We ran r²SCAN+rVV10 on CoC34O4 (R-3m) and found that its distance to the next valence band is 0.02 eV.

We ran r²SCAN + spin-orbit coupling on chlorine (Cl) (Cmce) and found that its valence spin splitting is 0.00 meV, its valence spin splitting coefficient α is 0.00 eV Å, its conduction spin splitting is 0.00 meV and its conduction spin splitting coefficient α is 0.00 eV Å.

We ran r²SCAN shifted to the HSE06 gap on Cu2GaRuO4 (P-3m1) and found that its calculated onset above band gap is 0.18 eV, its onset of direct absorption at 10 per μm is 2.05 eV, its direct absorption at 589 nm is 13 per μm and its efficiency of an ideal solar cell 0.5 μm thick by direct absorption is 23.5 %.

When Ba2Rh4InSb3 (P-4m2) is calculated with DFT (r2SCAN), the quadrupole coupling size (In) is 38.0 MHz and the highest NQR line (In) is 6.33 MHz.

When NiIr3 (P4/mmm) is calculated with DFT (r2SCAN), the states at the Fermi level per eV per atom of its element (Ni 3d) is 1.14 and the states at the Fermi level per eV per atom of its element (Ir 5d) is 0.81.

We ran r²SCAN+U on CeSc(BO3)2 (R-3) and found that its electron density of states mass is 6.9 m_e, its effective density of conduction states at 300 K is 4.5e+20 per cm³, its distance to the next conduction band of its spin is 0.03 eV, its distance to the conduction bottom of the other spin is 0.69 eV, its hole density of states mass is 28 m_e and its effective density of valence states at 300 K is 3.7e+21 per cm³.

We ran DFT (r2SCAN) on Ti4NbGa3 (I4/mcm) and found that its site moments (Ti) is 0.55 μB and its site moments (Nb) is -0.11 μB.

When Sc3InCN (P-3m1) is calculated with DFT (r2SCAN), the field gradient Vzz (N) is 0.13 ×10²¹ V/m², the field gradient's asymmetry (N) is 0.00, the quadrupole coupling size (N) is 0.065 MHz and the highest NQR line (N) is 0.049 MHz.

We ran DFT (r2SCAN) on LaNi2RuGa4 (R-3m) and found that its states at the Fermi level per eV per atom of its element (La 5d) is 0.67, its states at the Fermi level per eV per atom of its element (La 4f) is 0.15, its states at the Fermi level per eV per atom of its element (Ni 3d) is 0.49, its states at the Fermi level per eV per atom of its element (Ru 4d) is 0.69, its states at the Fermi level per eV per atom of its element (Ga 4s) is 0.036 and its states at the Fermi level per eV per atom of its element (Ga 4p) is 0.25.

When Pd7SnSb2Te2 (I4/mmm) is calculated with hybrid DFT (HSE06), the calculated band gap with spin-orbit coupling is 0.00 eV.

We ran DFT (r2SCAN) on In3AlF6 (Immm) and found that its volume is 17.8 Å³ per atom.

When RbLiMgSe2 (C2/m) is calculated with r²SCAN+rVV10 shifted to the HSE06 gap, the refractive index at long wavelengths is 2.01, the electronic permittivity is 4.03, the refractive index at 589 nm is 2.09, the birefringence at long wavelengths is 0.007, the birefringence at 589 nm is 0.008 and the Abbe number is 18.

We ran r²SCAN+U on Cs2Co3FeF12 (R-3m) and found that its magnetisation is 0.21 T and its spin polarisation at Fermi level is -100 %.

We ran hybrid DFT (HSE06) on cobaltite (cobalt arsenic sulfide) and found that its calculated band gap is 1.77 eV. Measurements on it find a band gap of 0.6 eV (cobaltite, 298 K).

We ran DFT (r2SCAN) on MgZn2TeO6 (C2/c) and found that its energy above hull is 89 meV/atom, its cohesive energy is 4.08 eV/atom, its density is 5.02 g/cm³ and its formation energy with spin-orbit coupling is -1.674 eV/atom.

We ran r²SCAN+rVV10 on RbPbInTe3 (Cmcm) and found that its formation energy is -0.72 eV per atom.

When CaZn2Si2O7·H2O (Aea2) is calculated with DFT (r2SCAN), the bulk over shear modulus is 2.39, the longitudinal sound speed is 6.69 km/s, the transverse sound speed is 3.46 km/s, the mean sound speed is 3.88 km/s, the Debye temperature is 516 K and the minimum lattice thermal conductivity is 1.5 W/(m K).

When CaLa2Pd4Ge3 (P-4m2) is calculated with DFT (r2SCAN), the shear modulus is 22.0 GPa, the Young's modulus is 61.0 GPa, the Poisson ratio is 0.39, the density is 7.68 g/cm³, the hydrostatic bulk modulus is 90.9 GPa and the universal anisotropy index is 0.44.

When TiRuRhZn (F-43m) is calculated with DFT (r2SCAN), the formation energy is -0.62 eV per atom.

We ran DFT (r2SCAN) on MoNi2Si3 (Pmc21) and found that its interband ε2 (3 eV) is 16 and its interband ε2 (5 eV) is 14.

When Pb4Zr2Sb2O13 (Imm2) is calculated with DFT (r2SCAN), the calculated least direct gap is 2.58 eV and the calculated band gap with spin-orbit coupling is 1.81 eV.

When Cs2VI4Br2 (P-1) is calculated with hybrid DFT (HSE06), the calculated band gap is 1.04 eV.

We ran r²SCAN+rVV10 on Cs6MnTe4 (P63mc) and found that its site moments (Mn) is 4.43 μB.

When ScIn2AlO6 (R3) is calculated with DFT (r2SCAN), the nearest neighbours (Al–O) is 1.90 Å, the nearest neighbours (Sc–O) is 2.04 Å and the nearest neighbours (In–O) is 2.11 Å.